Computed values

formula & symmetry & functional & net magnetic moment [μB per atom] \\
\hline
hexagonal UPt$_2$Sn & P6$_3$/mmc & DFT-LDA & 0.27 \\